{"compound": "C on O's site near the interface of amorphous SiO2 on amorphous InGaZnO4", "system": "2.5 Å into the amorphous InGaZnO4 from interface 2", "method": "HISS", "remark": "one site in one model; a metastable level in HSE06; includes a wider rearrangement of the stack; its depth differs with its charge; the same calculation in HSE06 missed its lab check", "transition level above valence band of amorphous InGaZnO4 (-1/-2) [eV]": 2.28}
{"compound": "amorphous In-Zn mixed oxide with a molar In-to-Zn ratio of 1:5", "system": "O atom (bonded to 3 In and 1 Zn; 3.37 Å from the defect) at an O vacancy (charge 0; the missing O was bonded to 1 In and 3 Zn; nearest metals Zn at 1.7 Å, In at 1.8 Å, Zn at 2.1 Å, Zn at 2.2 Å and Zn at 3.2 Å)", "method": "LAK on r2SCAN geometries", "remark": "such values missed their lab check; a learned potential made the glass; includes a lasting rearrangement of the glass", "quadrupole coupling C_Q of ¹⁷O [MHz]": -1.64}